Computed values

1. Ta-substituted Σ5 (310)[001] STGB (Al site) of CsCl-type NiAl, 3.86 solute atoms per nm²: r2SCAN meta-GGA (remark: the solute changed the boundary's structure) smallest distance between an tantalum atom and any nickel atom 2.52 Å, d_min(Ta-Ta) 2.86 Å, smallest distance between an tantalum atom and any aluminum atom 2.88 Å, grain boundary expansion relative to the clean boundary, measured along the boundary normal 0.05 Å